Calculations on monoclinic NaPb2LaSe4 (space group P2/m) with r²SCAN+rVV10 yield an E_f of -1.31 eV/atom. With r²SCAN, we obtain for monoclinic Hf3Mn2Si4 (space group C2/m) an E_f of -0.59 eV/atom. With r²SCAN, we obtain for tetragonal Ta3VFe2 (space group P4/mmm) an E_f of -0.05 eV/atom. With r²SCAN+U, we obtain for tetragonal Ca3Co(SeO3)4 (space group I41/a) an E_f of -1.88 eV/atom.